Relaxed structures from a DFT study of these cases:
- C on O's site with added H near the interface of amorphous SiO2 on amorphous InGaZnO4
- C on O's site near the interface of amorphous SiO2 on amorphous InGaZnO4

They can include metastable forms and reference structures, such as a clean host or a free molecule. Learned potentials proposed many of the starting structures, and made any amorphous part.

A periodic cell (CGa20HIn20O149Si35Zn20, charge +6, net moment 1 μB), relaxed in HSE06:
246
Lattice="11 0 0 0 11 0 0 0 26.3236" pbc="T T T"
Zn 0.605 5.575 0.2
In 5.683 5.654 0.177
Si 8.92 9.814 0.162
O 6.577 1.733 0.333
O 4.667 3.742 0.359
O 2.203 2.06 0.459
O 1.752 7.245 0.488
Ga 6.159 10.996 0.492
O 2.007 10.051 0.636
Zn 8.673 1.957 0.735
O 9.717 5.735 0.781
O 9.567 8.602 0.925
O 8.957 0.11 1.175
Zn 2.949 3.55 1.477
O 1.235 4.502 1.771
O 6.708 6.814 1.788
In 1.758 0.651 1.922
Ga 1.6 8.493 1.894
O 9.094 3.158 2.168
In 9.098 7.109 2.151
O 6.256 10.729 2.292
O 5.168 5.459 2.526
O 3.367 8.315 2.515
Ga 10.835 3.503 2.574
Zn 4.75 9.558 2.639
C 5.924 6.495 2.748
O 0.333 7.416 2.879
O 0.484 1.801 3.021
Zn 8.22 10.685 2.965
O 3.493 0.197 3.135
O 1.062 9.921 3.225
O 6.073 2.729 3.255
O 3.26 3.137 3.459
Zn 1.173 5.716 3.493
O 8.605 8.854 3.624
Zn 7.95 3.03 3.688
Ga 4.869 3.971 3.775
O 5.798 7.169 3.806
H 9.538 5.372 3.947
O 8.733 5.978 3.871
In 5.412 0.911 3.953
O 10.79 4.497 4.135
Zn 3.704 7.346 4.085
O 8.44 1.083 4.379
In 10.55 8.642 4.421
Ga 2.47 10.307 4.416
O 5.535 9.889 4.583
O 2.644 5.971 4.651
In 10.699 0.986 4.757
Zn 7.105 8.645 4.781
Ga 2.771 2.33 5.159
O 1.834 0.719 5.435
O 4.894 4.727 5.437
O 2.989 8.839 5.424
O 7.523 3.697 5.547
O 4.452 1.708 5.631
O 10.444 10.212 5.702
In 8.005 5.723 5.931
Zn 10.998 4.14 6.049
O 0.221 7.43 5.989
O 1.999 3.667 6.179
Ga 3.182 5.129 6.248
O 10.286 2.305 6.266
Zn 4.882 9.166 6.294
In 8.204 1.815 6.433
Ga 1.881 7.886 6.601
O 6.615 8.348 6.636
Ga 5.784 3.869 6.816
O 9.733 5.313 7.082
O 6.296 2.184 7.361
O 2.695 6.484 7.367
Ga 4.788 1.157 7.555
Ga 10.319 6.999 7.601
Zn 10.095 10.233 7.629
O 4.248 10.379 7.566
O 8.042 0.001 7.786
O 4.136 4.33 7.889
O 6.771 5.104 7.872
In 2.177 10.867 7.886
O 3.071 1.722 7.993
O 9.302 8.472 7.986
Ga 7.582 9.134 7.974
O 1.536 8.891 8.135
Zn 10.686 2.175 8.291
O 8.748 2.477 8.437
O 0.311 0.403 8.51
Ga 2.659 3.394 8.573
O 0.822 3.677 8.824
Ga 7.922 4.061 8.939
Zn 5.363 6.171 8.964
O 0.366 6.579 9.049
O 4.359 7.837 9.051
Ga 7.422 1.161 9.31
O 5.49 0.769 9.412
In 2.389 7.208 9.473
O 6.914 9.143 9.672
In 4.856 9.705 9.708
Ga 10.834 4.97 9.755
O 6.867 3.03 10.03
O 8.973 5.101 10.002
O 2.801 10.45 10.074
Zn 0.875 9.607 10.239
Zn 5.077 2.57 10.4
O 3.188 2.984 10.396
O 3.422 5.837 10.658
O 6.217 6.238 10.755
O 10.242 10.263 10.825
O 7.957 0.591 10.978
In 2.63 1.119 11.188
In 8.345 9.459 11.195
O 1.5 8.125 11.322
O 0.551 5.049 11.431
Ga 7.886 5.841 11.436
O 9.677 2.596 11.468
Zn 2.45 4.43 11.574
Ga 10.238 0.86 11.814
Ga 4.718 6.604 11.761
O 8.915 7.324 11.8
In 7.701 2.523 12.018
O 0.95 1.551 12.142
O 5.605 2.167 12.216
O 4.548 8.445 12.178
In 0.101 6.9 12.477
Zn 10.605 3.809 12.688
O 7.431 4.536 12.66
O 3.402 1.041 13.099
O 7.48 9.394 13.075
In 2.57 8.716 13.195
O 4.428 5.508 13.259
O 9.752 10.978 13.418
Si 4.948 1.392 13.51
O 2.292 4.028 13.494
O 2.061 6.692 13.556
O 5.739 0.001 13.722
O 10.088 5.486 13.688
Ga 5.63 9.084 13.674
Zn 8.472 7.85 13.785
O 10.386 8.382 13.791
O 1.271 10.196 13.838
Zn 7.731 0.086 14.131
O 8.067 2.024 14.123
In 5.965 4.159 14.141
Si 2.953 5.42 14.064
In 1.691 1.923 14.167
Si 10.726 9.911 14.211
O 10.703 2.67 14.252
O 6.445 7.544 14.416
O 5.023 2.466 14.676
O 3.961 9.05 14.711
Si 9.315 2.539 15.077
Si 9.64 5.424 15.249
O 8.534 6.638 15.466
O 8.899 4.027 15.559
O 3.284 5.487 15.611
Si 6.872 6.668 15.73
O 6.293 5.207 15.764
O 10.262 10.076 15.763
O 2.01 1.914 16.101
O 10.922 5.617 16.18
O 9.566 1.563 16.324
Si 3.913 9.59 16.272
O 5.25 10.487 16.308
O 7.775 10.744 16.405
O 2.599 10.422 16.647
Si 9.381 0.015 16.739
O 4.252 3.582 17.106
Si 3.452 4.961 17.139
O 6.498 7.408 17.094
Si 6.385 0.082 17.264
Si 2.325 0.907 17.295
O 4.067 8.374 17.29
O 6.171 1.668 17.443
O 1.944 4.823 17.711
Si 0.461 5.462 17.692
Si 4.835 2.404 18.02
O 4.354 5.963 18.034
Si 5.128 7.367 17.971
O 3.659 1.301 18.147
O 1.097 0.871 18.339
O 0.538 6.964 18.288
O 9.731 10.771 18.276
O 10.436 4.546 18.552
O 6.361 10.342 18.683
Si 10.739 0.696 19.174
O 9.906 2.07 19.404
O 5.27 3.041 19.45
O 5.635 7.885 19.419
Si 1.07 7.358 19.747
O 2.559 7.999 19.725
Si 10.202 3.588 19.828
Si 5.82 9.428 19.888
O 3.004 4.097 20.28
O 0.077 8.406 20.461
O 4.353 9.821 20.473
O 0.086 0.021 20.597
Si 4.551 3.855 20.615
O 1.142 6.018 20.642
O 0.532 3.495 20.736
O 9.009 4.218 20.785
O 5.198 5.319 20.913
Si 1.67 4.565 21.034
Si 3.261 8.746 20.98
O 6.854 9.594 21.108
Si 0.498 9.675 21.372
O 2.079 9.541 21.755
O 3.954 7.569 21.919
O 4.653 3.014 22.006
Si 4.959 6.327 22.131
O 6.173 0.925 22.239
Si 8.653 3.973 22.323
Si 6.707 10.429 22.478
O 7.218 3.319 22.552
O 1.95 4.62 22.626
O 6.42 6.906 22.569
Si 5.913 2.394 22.777
O 10.707 9.615 22.774
O 9.854 3.142 22.998
O 8.207 10.572 23.07
O 8.522 5.372 23.339
O 4.404 5.425 23.426
Si 7.694 6.795 23.519
O 8.704 8.031 23.494
O 5.693 9.729 23.514
Si 9.338 9.554 23.56
Si 2.959 4.764 23.825
O 5.566 2.421 24.381
O 0.722 1.937 24.538
Si 10.54 3.017 24.451
O 2.959 3.33 24.611
O 2.879 0.522 24.846
O 2.415 5.916 24.877
O 2.852 8.75 24.882
O 10.961 4.511 24.968
Si 2.216 1.985 25.131
O 7.069 6.784 25.071
In 5.824 8.555 25.058
O 9.672 10.002 25.087
O 9.286 2.708 25.448
In 8.885 4.846 25.526
Si 2.841 7.289 25.608
Si 3.053 10.159 25.682
Si 5.868 2.95 25.853
O 6.955 4.185 25.886
O 4.447 7.194 26.025
O 7.273 9.667 26.176
O 4.608 10.11 26.27

A periodic cell (CGa20HIn20O149Si35Zn20, charge +4, net moment 1 μB), relaxed in HSE06:
246
Lattice="11 0 0 0 11 0 0 0 26.3236" pbc="T T T"
O 7.482 9.423 0.1
O 4.66 10.078 0.138
O 6.751 1.594 0.155
Si 9.135 9.866 0.165
Zn 0.498 5.651 0.338
O 4.704 3.343 0.388
O 1.712 7.315 0.571
Ga 6.338 10.893 0.569
Zn 8.713 2.049 0.689
O 2.09 2.346 0.651
O 9.617 5.966 0.661
O 2.041 10.252 0.739
In 5.276 5.295 0.762
O 10.186 8.874 0.915
O 8.986 0.178 1.123
Ga 1.078 8.701 1.813
Zn 2.436 3.793 1.913
In 9.214 7.356 1.986
In 1.797 0.885 2.144
Zn 4.388 9.496 2.144
O 8.817 3.191 2.236
O 0.745 4.686 2.153
C 6.295 6.439 2.334
O 6.182 10.527 2.352
O 3.911 4.977 2.475
O 7.474 6.188 2.657
O 2.875 8.424 2.793
Ga 10.465 3.533 2.906
Zn 8.169 10.662 2.898
O 5.599 7.272 3.031
O 0.254 1.877 3.146
O 0.026 7.451 3.114
O 0.825 10.135 3.1
O 3.491 10.99 3.173
O 5.806 2.411 3.271
O 8.507 8.813 3.311
Zn 3.464 6.688 3.357
O 2.905 2.711 3.627
Zn 7.675 2.64 3.657
Ga 4.534 3.63 3.673
Zn 0.695 5.792 3.98
In 5.316 0.556 4.114
Ga 2.346 9.85 4.163
Zn 6.873 8.305 4.279
O 8.425 0.879 4.378
O 10.248 4.49 4.543
In 10.645 0.635 4.715
In 9.897 8.207 4.844
O 2.406 6.085 4.871
O 5.729 9.679 4.91
O 4.755 4.436 5.334
O 1.767 0.422 5.369
Ga 2.664 2.034 5.366
O 8.078 7.151 5.414
O 7.37 3.313 5.562
In 8.369 5.132 5.577
O 2.815 8.903 5.652
O 10.607 9.846 5.74
O 4.391 1.493 5.788
O 0.109 6.96 6.074
O 1.941 3.511 6.332
Ga 3.209 4.957 6.277
O 10.242 1.87 6.383
Zn 10.91 3.703 6.425
Ga 1.885 7.47 6.425
Zn 4.76 8.989 6.371
In 8.141 1.448 6.524
H 6.954 7.461 6.559
Ga 5.736 3.6 6.754
O 6.35 7.895 7.232
O 9.522 4.944 7.314
In 2.027 10.437 7.327
O 3.061 6.401 7.376
O 8.214 10.571 7.438
O 6.202 1.866 7.554
O 6.713 4.999 7.627
Zn 10.106 9.862 7.621
Ga 4.567 0.946 7.723
Ga 10.255 6.655 7.736
O 4.208 10.118 7.785
O 2.764 1.338 7.937
O 4.101 3.889 7.855
O 1.515 8.53 8.014
O 9.253 8.128 8.139
Ga 7.607 9.007 8.133
Ga 2.417 3.057 8.412
Zn 10.442 1.658 8.534
O 8.568 2.333 8.496
O 0.378 10.961 8.546
Ga 7.992 4.117 8.72
Zn 5.776 6.56 8.666
O 0.571 3.281 8.766
O 0.536 6.094 8.894
In 2.377 7.064 9.401
Ga 6.795 1.578 9.462
O 4.394 7.715 9.528
O 5.04 0.801 9.659
Ga 10.831 4.644 9.803
O 6.914 9.242 9.783
O 6.623 3.402 9.91
Zn 4.802 4.067 9.905
O 9.007 5.035 9.956
In 4.794 9.681 9.976
O 3.088 3.048 10.208
Zn 0.905 9.784 10.203
O 6.357 6.233 10.542
O 3.568 5.587 10.572
O 2.859 10.237 10.818
O 7.66 0.828 10.872
O 10.294 10.55 10.93
In 3.11 1.226 11.136
O 1.409 8.08 11.079
In 8.374 9.844 11.162
Ga 8 5.917 11.329
O 0.572 5.032 11.421
Ga 4.805 6.765 11.429
O 9.773 2.639 11.483
Zn 2.399 4.342 11.55
O 9.014 7.381 11.74
Ga 10.587 1.049 12.012
In 7.75 2.663 11.964
O 1.283 1.75 12.074
O 4.779 8.585 12.065
O 5.683 2.541 12.321
In 0.166 6.997 12.401
O 7.608 4.67 12.616
Zn 10.575 3.939 12.725
In 2.71 8.993 12.834
O 7.624 9.568 13.039
O 4.585 5.78 13.106
O 3.595 1.206 13.156
O 2.218 6.928 13.377
O 9.91 0.127 13.507
O 2.488 4.236 13.478
Si 5.128 1.603 13.557
Ga 5.769 9.249 13.608
O 5.923 0.194 13.677
O 10.221 5.606 13.69
Zn 8.556 7.94 13.654
O 10.454 8.475 13.742
O 1.372 10.254 13.761
Si 3.129 5.69 13.924
In 5.983 4.3 13.956
Zn 7.875 0.239 14.139
In 1.923 2.167 14.109
O 8.226 2.163 14.096
O 10.852 2.743 14.204
Si 10.856 9.969 14.21
O 6.597 7.728 14.367
O 4.072 9.253 14.538
O 5.181 2.605 14.788
Si 9.472 2.632 15.06
Si 9.755 5.552 15.241
O 8.638 6.74 15.434
O 3.425 5.71 15.498
O 9.106 4.119 15.586
O 6.387 5.329 15.6
Si 6.98 6.781 15.64
O 10.408 10.105 15.776
O 2.069 2.076 16.069
Si 4.031 9.717 16.117
O 0.035 5.812 16.158
O 9.725 1.624 16.288
O 5.4 10.563 16.282
O 7.908 10.845 16.409
O 2.747 10.582 16.521
Si 9.524 0.078 16.711
O 4.346 3.737 17.011
Si 3.572 5.13 17.012
O 6.601 7.502 17.02
O 4.143 8.466 17.111
Si 6.507 0.196 17.248
Si 2.452 1.039 17.209
O 6.287 1.785 17.398
O 2.074 4.991 17.614
Si 0.58 5.589 17.649
Si 4.947 2.562 17.915
Si 5.21 7.507 17.853
O 4.458 6.098 17.958
O 3.78 1.452 18.06
O 1.252 0.919 18.282
O 0.592 7.057 18.326
O 9.873 10.825 18.25
O 10.587 4.613 18.481
O 6.493 10.504 18.705
Si 10.895 0.76 19.112
O 10.063 2.135 19.314
O 5.37 3.221 19.341
O 5.681 8.044 19.305
Si 10.361 3.646 19.747
O 2.624 8.092 19.695
Si 1.142 7.441 19.775
Si 5.877 9.554 19.85
O 3.14 4.262 20.314
O 4.391 9.963 20.37
O 0.241 0.119 20.549
O 0.169 8.498 20.507
Si 4.699 3.986 20.565
O 0.691 3.557 20.653
O 9.162 4.229 20.708
O 1.231 6.11 20.681
O 5.358 5.442 20.888
Si 3.356 8.856 20.919
Si 1.774 4.651 21.05
O 6.799 9.576 21.17
Si 0.628 9.794 21.363
O 2.203 9.644 21.74
O 4.081 7.703 21.848
O 4.849 3.087 21.904
Si 5.04 6.433 22.106
Si 8.81 3.975 22.246
O 6.125 0.867 22.294
O 7.435 3.185 22.441
Si 6.764 10.417 22.549
O 6.479 7.012 22.603
Si 6.046 2.401 22.715
O 1.971 4.651 22.653
O 10.86 9.81 22.775
O 8.324 10.658 22.92
O 10.041 3.249 22.994
O 8.604 5.403 23.139
O 8.893 8.097 23.183
O 4.401 5.541 23.349
Si 7.883 6.866 23.354
Si 9.431 9.628 23.431
Si 2.975 4.915 23.848
O 5.983 9.71 23.78
O 5.698 2.516 24.293
Si 10.6 3.188 24.51
O 0.797 2.121 24.687
O 2.999 3.532 24.718
O 2.416 6.11 24.83
O 10.94 4.688 25.045
O 7.471 6.818 24.95
O 2.886 8.883 25.029
O 9.65 10 24.998
O 3.019 0.75 25.106
In 6.004 8.312 25.176
Si 2.278 2.21 25.34
O 9.273 2.866 25.413
In 8.713 4.994 25.484
Si 2.847 7.39 25.703
Si 5.964 2.884 25.819
Si 3.102 10.301 25.825
O 6.867 4.251 25.996
O 4.457 7.133 26.128

A periodic cell (Ga20In20O150Si35Zn20), relaxed in r2SCAN:
245
Lattice="11 0 0 0 11 0 0 0 26.3236" pbc="T T T"
O 4.519 10.195 0.003
O 6.728 4.465 0.101
Si 8.853 9.884 0.191
O 6.451 1.836 0.403
O 4.434 3.765 0.543
O 1.614 7.333 0.546
Zn 0.276 5.833 0.61
Ga 6.005 0.099 0.659
Zn 8.636 1.994 0.718
O 2.106 2.292 0.653
O 1.913 10.185 0.736
In 5.299 5.774 0.984
O 9.294 8.592 0.977
O 9.422 5.84 1.117
O 9.013 0.186 1.172
O 6.266 7.623 1.316
Zn 2.776 3.835 1.762
Ga 1.406 8.58 2.001
In 1.808 0.818 2.086
O 1.026 4.694 2.065
O 9.032 3.205 2.153
In 8.303 7.211 2.167
O 6.171 10.608 2.422
Zn 5.236 8.861 2.583
O 4.26 5.431 2.698
Ga 10.683 3.588 2.803
O 3.137 8.511 2.832
O 0.276 7.485 3.051
Zn 8.12 10.523 3.05
O 3.511 0.252 3.236
O 0.517 1.982 3.199
O 5.931 2.658 3.18
O 0.921 10.115 3.194
Zn 7.824 2.761 3.554
O 3.143 3.079 3.584
Ga 4.795 3.967 3.726
O 7.465 5.987 3.694
O 8.343 8.73 3.667
Zn 0.975 5.853 3.86
Zn 3.908 6.967 3.934
In 5.336 0.862 4.08
O 8.657 1.004 4.14
Ga 2.569 9.93 4.121
O 10.51 4.559 4.418
O 5.33 8.197 4.425
In 10.75 0.69 4.674
In 10.168 8.303 4.673
O 2.531 6.14 4.956
Zn 7.106 7.6 4.973
Ga 2.68 2.208 5.159
In 8.554 5.114 5.288
O 1.814 0.59 5.399
O 4.928 4.68 5.408
O 7.494 3.32 5.465
O 6.456 10.835 5.454
O 2.825 9.085 5.696
O 4.344 1.736 5.802
O 10.301 10.01 5.782
O 8.819 7.1 5.884
O 0.332 7.181 6.069
Zn 5.265 9.331 6.089
In 8.031 1.252 6.244
O 10.218 1.975 6.239
O 1.975 3.555 6.293
Zn 10.997 3.774 6.265
Ga 3.291 4.992 6.334
Ga 2.045 7.592 6.486
Ga 5.87 3.709 6.728
O 6.434 8.014 7.054
O 9.627 4.873 7.227
In 2.249 10.582 7.279
O 6.356 2.038 7.447
O 3.096 6.439 7.442
Ga 10.104 6.771 7.452
Ga 4.803 1.057 7.629
O 4.416 10.23 7.607
O 6.821 5.025 7.665
Zn 10.152 9.999 7.714
O 4.148 3.945 7.773
O 8.141 10.818 7.905
Ga 7.635 8.988 8.013
O 1.696 8.721 8.148
Zn 10.645 1.823 8.214
O 3.02 1.339 8.305
O 9.349 8.301 8.309
O 0.532 0.138 8.409
O 8.793 2.3 8.418
Ga 2.606 3.143 8.415
Zn 5.853 6.629 8.494
Ga 8.136 4.056 8.583
O 0.785 3.361 8.803
O 0.415 6.302 8.777
Ga 7.434 1.206 9.29
In 2.37 7.061 9.381
O 5.517 0.784 9.548
O 4.459 7.71 9.459
Ga 10.884 4.784 9.643
O 6.94 9.088 9.72
In 4.897 9.697 9.771
O 6.978 3.137 9.895
O 9.037 5.023 9.894
Zn 1 9.613 9.901
Zn 5.167 2.869 10.263
O 3.264 3.04 10.295
O 6.361 6.197 10.458
O 2.953 10.136 10.636
O 10.349 10.249 10.644
O 3.34 5.776 10.665
In 2.755 1.121 10.832
O 8.098 0.661 11.023
In 8.537 9.336 10.984
O 1.409 8.093 11.138
Ga 7.971 5.847 11.219
O 0.612 5.009 11.317
Ga 4.787 6.736 11.267
O 9.838 2.684 11.368
Zn 2.504 4.347 11.544
Ga 10.273 0.881 11.553
O 9.025 7.284 11.707
In 7.839 2.766 11.828
O 1.046 1.457 11.892
O 4.734 8.485 12.055
O 5.699 2.458 12.158
In 0.21 6.875 12.363
Zn 10.852 3.78 12.647
O 7.545 4.702 12.611
In 2.687 8.925 12.726
O 7.547 9.358 12.841
O 3.505 1.157 12.876
O 4.519 5.71 13.098
O 9.856 0.007 13.218
Zn 7.821 0.222 13.357
Si 5.025 1.52 13.356
O 2.343 4.214 13.447
O 5.833 0.104 13.456
O 2.153 6.921 13.463
Ga 5.717 9.158 13.527
O 10.249 5.46 13.622
Zn 8.521 7.858 13.651
O 10.437 8.397 13.66
O 1.323 10.271 13.791
O 8.165 2.057 13.921
In 5.895 4.263 13.893
Si 3.049 5.623 13.903
In 1.693 1.541 13.951
Si 10.751 9.925 14.063
O 10.822 2.583 14.169
O 6.559 7.77 14.507
O 3.994 9.231 14.492
O 5.103 2.506 14.607
Si 9.385 2.499 14.923
Si 9.714 5.4 15.138
O 8.609 6.615 15.349
O 9.002 3.989 15.446
O 3.356 5.647 15.499
O 6.318 5.265 15.574
O 10.22 10.072 15.6
Si 6.954 6.7 15.663
O 2.097 1.848 15.884
O 10.947 5.613 16.144
Si 3.991 9.648 16.074
O 9.547 1.535 16.207
O 5.269 10.627 16.205
O 2.662 10.391 16.604
O 7.778 10.692 16.553
Si 9.37 10.985 16.625
O 4.29 3.691 17.017
Si 3.507 5.088 17.008
O 4.255 8.396 17.045
Si 2.396 0.921 17.14
O 6.666 7.299 17.137
Si 6.378 0.167 17.231
O 6.218 1.772 17.379
O 2.01 4.925 17.642
Si 0.476 5.433 17.643
Si 4.863 2.501 17.919
Si 5.23 7.426 17.889
O 3.7 1.379 18.01
O 4.389 6.055 17.979
O 9.884 10.692 18.122
O 1.175 0.949 18.206
O 0.395 6.911 18.316
O 10.508 4.432 18.486
O 6.21 10.515 18.706
Si 10.835 0.644 19.025
O 9.94 1.971 19.308
O 5.249 3.082 19.393
O 5.62 8.03 19.351
O 2.425 7.983 19.66
Si 10.238 3.481 19.766
Si 0.96 7.292 19.765
Si 5.675 9.571 19.89
O 3.025 4.065 20.374
O 4.143 9.868 20.352
O 0.205 10.94 20.426
O 10.975 8.317 20.539
Si 4.595 3.839 20.641
O 1.104 5.937 20.628
O 0.571 3.382 20.67
O 9.039 4.065 20.72
O 5.222 5.317 20.894
Si 3.164 8.715 20.909
Si 1.646 4.492 21.068
O 6.559 9.796 21.215
Si 0.443 9.649 21.352
O 3.927 7.565 21.782
O 2.003 9.446 21.772
O 4.782 2.97 21.998
Si 4.923 6.336 22.113
Si 8.686 3.938 22.294
O 7.355 3.058 22.514
O 6.372 6.905 22.532
O 1.806 4.555 22.665
O 10.629 9.816 22.719
Si 6.539 10.339 22.756
O 5.893 0.826 22.892
Si 5.936 2.425 22.985
O 9.961 3.304 23.059
O 8.459 5.387 23.063
O 8.111 10.579 23.101
O 8.764 8.043 23.189
O 4.248 5.449 23.331
Si 7.731 6.821 23.373
Si 9.276 9.566 23.529
O 5.8 9.313 23.733
Si 2.81 4.881 23.861
O 5.621 2.917 24.509
Si 10.373 3.294 24.627
O 2.838 3.485 24.714
O 2.192 6.13 24.715
O 0.547 2.205 24.848
O 2.735 0.702 25.018
O 7.362 6.77 24.969
O 2.695 8.886 24.971
O 9.623 9.877 25.082
O 10.696 4.788 25.216
Si 2.088 2.18 25.35
O 8.98 2.945 25.424
In 5.935 8.378 25.532
Si 2.677 7.381 25.615
In 8.581 5.112 25.761
Si 2.956 10.277 25.799
O 4.245 7.09 25.995
Si 5.745 3.179 26.099
O 7.222 9.957 26.153
